Computed values

We ran PET-MAD-S 1.6 (machine-learned potential) on KLaGeF6 [P3] and found that its shear modulus (Hill average) is 22.45 GPa, its Young's modulus (Hill average) is 57.10 GPa, its elastic constant C11 is 74.21 GPa, its elastic constant C12 is 25.78 GPa, its elastic constant C13 is 20.04 GPa and its elastic constant C33 is 95.70 GPa. When LaCuO2 [P63/mmc] is calculated with PET-MAD-S 1.6 (machine-learned potential), the shear modulus (Hill average) is 26.90 GPa, the Young's modulus (Hill average) is 74.30 GPa, the elastic constant C11 is 155.8 GPa, the elastic constant C12 is 67.04 GPa, the elastic constant C13 is 77.41 GPa and the elastic constant C33 is 187.0 GPa.